With r²SCAN+rVV10, we obtain for Ba3SmInS6 (R-3c, no. 167) (remark: 4f levels left out) a gap slope with pressure of 56.5 meV/GPa, a calculated gap slope with log volume of -3.06 eV, a calculated least direct gap slope with log volume of -3.08 eV and a hydrostatic bulk modulus of 54.2 GPa.
Calculations on 3R-tantalum disulfide with r²SCAN+rVV10 yield a gap slope with pressure of -25.2 meV/GPa, a calculated gap slope with log volume of 0.95 eV, a calculated least direct gap slope with log volume of 0.30 eV, a log moment slope with log volume of 0.47 and a hydrostatic bulk modulus of 37.6 GPa.
Calculations on Sr3SnS4 (I4/mmm, no. 139) with r²SCAN+rVV10 yield a gap slope with pressure of -49.8 meV/GPa, a calculated gap slope with log volume of 2.79 eV, a calculated least direct gap slope with log volume of 2.69 eV and a hydrostatic bulk modulus of 56.1 GPa.
With DFT (r2SCAN), we obtain for boralsilite (Al16Si2B6O37) a gap slope with pressure of 29.0 meV/GPa, a calculated gap slope with log volume of -4.79 eV, a calculated least direct gap slope with log volume of -4.58 eV and a hydrostatic bulk modulus of 165 GPa.
Calculations on Tl3(CO3)F (P63/m, no. 176) with DFT (r2SCAN) yield a gap slope with pressure of 5.6 meV/GPa, a calculated gap slope with log volume of -0.14 eV, a calculated least direct gap slope with log volume of -2.01 eV and a hydrostatic bulk modulus of 24.9 GPa.
With DFT (r2SCAN), we obtain for BaCu2SiSe4 (P3221) a gap slope with pressure of 79.8 meV/GPa, a calculated gap slope with log volume of -4.27 eV, a calculated least direct gap slope with log volume of -4.23 eV and a hydrostatic bulk modulus of 53.5 GPa.
Calculations on ordered SrHf0.75Ti0.25O3 (P-1, no. 2) with DFT (r2SCAN) yield a gap slope with pressure of 22.7 meV/GPa, a calculated gap slope with log volume of -3.86 eV and a hydrostatic bulk modulus of 170 GPa.
Calculations on manganese borohydride (P-4n2, no. 118) with DFT (r2SCAN) yield a gap slope with pressure of -101 meV/GPa, a calculated gap slope with log volume of 3.16 eV, a calculated least direct gap slope with log volume of 2.68 eV, a log moment slope with log volume of 0.09 and a hydrostatic bulk modulus of 31.3 GPa.
Calculations on layered perovskite BaLa2In2O7 with DFT (r2SCAN) yield a gap slope with pressure of 52.1 meV/GPa, a calculated gap slope with log volume of -7.05 eV, a calculated least direct gap slope with log volume of -7.05 eV and a hydrostatic bulk modulus of 135 GPa.
Calculations on calcium stannate (R-3c, no. 167) with DFT (r2SCAN) yield a gap slope with pressure of 63.6 meV/GPa, a calculated gap slope with log volume of -10.6 eV, a calculated least direct gap slope with log volume of -10.3 eV and a hydrostatic bulk modulus of 166 GPa. In experiments on CaSnO3 (Pnma), the bulk modulus is 163 GPa.
With r²SCAN+rVV10, we obtain for C16H14CdN2O6 (C2/c, no. 15) a gap slope with pressure of -131 meV/GPa, a calculated gap slope with log volume of 2.25 eV, a calculated least direct gap slope with log volume of 2.61 eV and a hydrostatic bulk modulus of 17.2 GPa.
Calculations on ordered BaTe0.2Se0.8 (Immm, no. 71) with r²SCAN+rVV10 yield a gap slope with pressure of -47.5 meV/GPa, a calculated gap slope with log volume of 1.83 eV, a calculated least direct gap slope with log volume of 2.22 eV and a hydrostatic bulk modulus of 38.5 GPa.
With r²SCAN+U, we obtain for Rb2KMn2F7 (I4/mmm, no. 139) a gap slope with pressure of 17.9 meV/GPa, a calculated gap slope with log volume of -0.92 eV, a calculated least direct gap slope with log volume of -0.91 eV, a log moment slope with log volume of 0.05 and a hydrostatic bulk modulus of 51.7 GPa.
Calculations on AgHg2GaS4 (I-42m, no. 121) with DFT (r2SCAN) yield a gap slope with pressure of 35.2 meV/GPa, a calculated gap slope with log volume of -2.21 eV, a calculated least direct gap slope with log volume of -2.21 eV and a hydrostatic bulk modulus of 62.8 GPa.
With r²SCAN+rVV10, we obtain for Ca3SbP (Pmmn, no. 59) a gap slope with pressure of -29.0 meV/GPa, a calculated gap slope with log volume of 1.30 eV, a calculated least direct gap slope with log volume of 1.30 eV and a hydrostatic bulk modulus of 45.0 GPa.
With DFT (r2SCAN), we obtain for Rb2Mg(CO3)2 (R-3m) a gap slope with pressure of 11.7 meV/GPa, a calculated gap slope with log volume of -0.54 eV, a calculated least direct gap slope with log volume of -0.54 eV and a hydrostatic bulk modulus of 45.9 GPa.